Calculated properties

RPBE//rev-vdW-DF2 gives Mo(N(CH3)2)3(NH3) adsorbed on Mo/N-terminated β-Mo2N(001) (remark: the same calculation in rev-vdW-DF2 missed its lab check) a formation energy w.r.t. Mo(s) + CH4(g) + NH3(g) + H2(g) of 7.40 eV. rev-vdW-DF2 predicts that the CHNH/Ru(0001) adsorption system (remark: this method missed its lab check) has a ΔE_form with CH4, NH3 and H2 gases as the energy reference of 0.60 eV. r²SCAN+rVV10//rev-vdW-DF2 predicts that SiHCl2 on Si-terminated tetragonal MoSi2(112) (remark: the same calculation in rev-vdW-DF2 missed its lab check; some starts fell apart, so it may be short-lived) has a ΔE_form with HCl, SiH4 and H2 gases as the energy reference of -2.74 eV. rev-vdW-DF2 predicts that SiHI adsorbed on the Si-terminated Mo3Si(110) surface (remark: this method missed its lab check) has a ΔE_form with SiH4, HI and H2 gases as the energy reference of -1.93 eV. rev-vdW-DF2 gives cyclo-CH(O)CHCH2CH2CHCH adsorbed on Ir(111) (remark: this method missed its lab check) a ΔE_form with H2O, CH4 and H2 gases as the energy reference of 5.02 eV. RPBE//rev-vdW-DF2 predicts that CH3CH(O)CHN(CH2)CH2 adsorbed on Si-terminated NiSi2(111) (remark: the same calculation in rev-vdW-DF2 missed its lab check) has a ΔEf [CH4(g)/NH3(g)/H2O(g)/H2(g) reference] of 6.15 eV. RPBE//rev-vdW-DF2 predicts that SiClI2 adsorbed on Si-terminated NbSi2(10-12) (remark: the same calculation in rev-vdW-DF2 missed its lab check) has a ΔEf [HCl(g)/SiH4(g)/HI(g)/H2(g) reference] of -2.20 eV. r²SCAN+rVV10//rev-vdW-DF2 predicts that the CH2CCCHCHCH/Rh(211) adsorption system (remark: the same calculation in rev-vdW-DF2 missed its lab check; the slab's lower magnetic state isn't used) has a reaction energy of formation from gaseous CH4 and gaseous H2 of 5.59 eV. r²SCAN predicts that interstitial N2 in a-InGaZnO4 (cooling rate 270 K/ps) (at a site beside a void where it rests at charge 0 as an N2 molecule, with N bonded to In at 2.53 Å, and N bonded to no metal, Fermi level at the conduction band minimum, against N2 gas) (remark: a learned potential made the glass; not checked against measurements; without dispersion; one site in one model) has a formation energy of the defect in the 0 charge state of 0.23 eV. rev-vdW-DF2 predicts that the COOH/Mo(110) adsorption system (remark: this method missed its lab check) has a ΔE_form with H2O, CH4 and H2 gases as the energy reference of 0.56 eV. r²SCAN predicts that an interstitial O2 molecule in amorphous In-Ga-Zn oxide (In:Ga:Zn = 2:1:1) (at a site beside a void where it rests at charge 0 as a triplet O2 molecule, with O bonded to no metal, and O bonded to Zn at 2.49 Å, Fermi level at the conduction band minimum, against O2 gas) (remark: a learned potential made the glass; not checked against measurements, and a related check on crystals missed; without dispersion; one site in one model; in a larger cell the conduction band may take its electrons) has a formation energy of the defect in the -1 charge state of 0.59 eV. r²SCAN+rVV10//rev-vdW-DF2 gives the CCCHCHCHCHCHCO/Cu(111) adsorption system (remark: the same calculation in rev-vdW-DF2 missed its lab check) a ΔE_form with CH4, H2O and H2 gases as the energy reference of 12.55 eV. rev-vdW-DF2 gives Ti(HCl)(NH)Cl2 adsorbed on N/Ti-terminated TiN(100) (remark: this method missed its lab check; some starts fell apart, so it may be short-lived) a formation energy w.r.t. Ti(s) + HCl(g) + NH3(g) + H2(g) of -5.57 eV. rev-vdW-DF2 predicts that CHCHCHC* on Al/Ni-terminated NiAl(110) (remark: this method missed its lab check) has a reaction energy of formation from gaseous CH4 and gaseous H2 of 5.30 eV. r²SCAN+rVV10//rev-vdW-DF2 predicts that CN adsorbed on Si-terminated PtSi(011) (axes b < a < c) (remark: the same calculation in rev-vdW-DF2 missed its lab check) has a ΔE_form with CH4, NH3 and H2 gases as the energy reference of 2.50 eV. RPBE//rev-vdW-DF2 gives CH3CHCH adsorbed on the Al-terminated Al3Ta(110) surface (remark: the same calculation in rev-vdW-DF2 missed its lab check) a reaction energy of formation from gaseous CH4 and gaseous H2 of 3.32 eV.